PBE+D3(BJ) predicts that a neutral S interstitial in SnGeSSe3 (P3m1) (24-atom cell) has a largest shift of a host atom of 0.782 Å. DFT-LDA predicts that a neutral H interstitial in Si2CO6 (C2) (36-atom cell) has a largest shift of a host atom of 0.927 Å. GGA-PBE predicts that neutral C at an interstitial site in W$_{3}$GeSi$_{5}$ (Cm, #8) (27-atom supercell) has a largest shift of a host atom of 0.227 Å. GGA-PBE predicts that a neutral B interstitial in LiBC$_{5}$ (Amm2, #38) (28-atom supercell) has a largest shift of a host atom of 0.420 Å. GGA-PBEsol gives neutral H at an interstitial site in Ca$_{2}$ZnN$_{2}$ (I4/mmm, #139) (25-atom supercell) a largest shift of a host atom of 0.211 Å. GGA-PBEsol gives a neutral Li interstitial in γ-Ge3N4 (Fd-3m) (28-atom cell) a largest shift of a host atom of 0.257 Å. GGA-PBEsol gives a neutral F interstitial in InGaZnO4 (R3m) (28-atom cell) a largest shift of a host atom of 0.217 Å. r²SCAN predicts that neutral O at an interstitial site in C54 titanium digermanide (36-atom supercell) has a largest shift of a host atom of 0.350 Å.